hydrogen interstitial (H_i) in low-density amorphous InGaZnO4, density 5.24 g/cc (realization no. 8 of the 168-atom cell) was studied in HSE06 + transition-state theory with r²SCAN prefactors (remark: a learned potential made the glass; the activation energy is too high, to judge by measurements), where its log10 of the defect's diffusivity in cm²/s (charge +1, at 100 °C) equals -19.4, its log10 of the defect's diffusivity in cm²/s (charge +1, at 200 °C) equals -15.9, its log10 of the defect's diffusivity in cm²/s (charge +1, at 300 °C) equals -13.6 and its log10 of the defect's diffusivity in cm²/s (charge +1, at 400 °C) equals -11.9.